Computed values

When tetragonal Cu$_2$CoSiSe$_4$ [I-42m] is calculated with SevenNet-l3i5 (machine-learned potential), the cell volume per atom is 21.2 A^3/atom.